PET-OMat-S (machine-learned potential) gives AlCoMoTi (space group Pmmm, No. 47) (ε$_{biax}$ = -3% in the (010) plane) a volume of 13.6 Å³ per atom.